First-principles data

ZrF4 in the amorphous phase, reaction ZrH3* + F* + SiH4(g) → ZrH4* + SiH3F(g) at a top Zr atom (originally bonded to 6 F), 1.39 nm² cell; RPBE//r2SCAN+rVV10 (remark: not checked against measurements; one site of one small amorphous model); reaction energy of the ligand's uptake: 1.03 eV